Compound; Space group; Method; Result
Ta₂Ti₂SrBa₂NaO₁₂; No. 115; r2SCAN; "root-mean-square Fermi velocity 3.95 10⁵ m/s; plasma frequency along a 2.54 eV; plasma frequency along b 2.54 eV; plasma frequency along c 2.52 eV"
V₅P₃N; No. 193; r2SCAN; "root-mean-square Fermi velocity 2.10 10⁵ m/s; plasma frequency along a 2.07 eV; plasma frequency along b 2.07 eV; plasma frequency along c 3.08 eV"
Ag-Zn-Al compound Ag₃Zn₅Al₃; No. 156; r2SCAN; "root-mean-square Fermi velocity 9.57 10⁵ m/s; plasma frequency along a 5.90 eV; plasma frequency along b 5.90 eV; plasma frequency along c 6.56 eV"
ordered Hf₁.₅Zr₀.₅C; No. 166; r2SCAN; "root-mean-square Fermi velocity 3.72 10⁵ m/s; plasma frequency along a 3.76 eV; plasma frequency along b 3.76 eV; plasma frequency along c 2.94 eV; ratio of the middle to the lowest plasma frequency 1.3"
Ta₂O₃F₃; No. 199; r2SCAN; root-mean-square Fermi velocity 3.74 10⁵ m/s
Cu₃Se₂S₂; No. 199; r2SCAN; "root-mean-square Fermi velocity 1.48 10⁵ m/s; plasma frequency along a 1.31 eV; plasma frequency along b 1.31 eV; plasma frequency along c 1.31 eV"
Cu15Si4; I-43d; r2SCAN; "root-mean-square Fermi velocity 6.25 10⁵ m/s; plasma frequency along a 4.16 eV; plasma frequency along b 4.16 eV; plasma frequency along c 4.16 eV"
Nb-Mo compound NbMo; No. 221; r2SCAN; "root-mean-square Fermi velocity 9.02 10⁵ m/s; plasma frequency along a 8.41 eV; plasma frequency along b 8.41 eV; plasma frequency along c 8.41 eV"
Ca-Y compound Ca₂Y; No. 164; r2SCAN; "root-mean-square Fermi velocity 2.47 10⁵ m/s; plasma frequency along a 2.22 eV; plasma frequency along b 2.22 eV; plasma frequency along c 2.31 eV"
monoclinic Sn₅Cu₆; -; r2SCAN; "root-mean-square Fermi velocity 8.47 10⁵ m/s; plasma frequency along a 5.51 eV; plasma frequency along b 5.65 eV; plasma frequency along c 6.09 eV"
KBa3Ti2Nb2O12; P-4m2; r2SCAN; "root-mean-square Fermi velocity 4.10 10⁵ m/s; plasma frequency along a 2.58 eV; plasma frequency along b 2.58 eV; plasma frequency along c 2.55 eV"
SiP₂; No. 58; r2SCAN; "root-mean-square Fermi velocity 8.14 10⁵ m/s; plasma frequency along a 3.80 eV; plasma frequency along b 2.63 eV; plasma frequency along c 4.28 eV"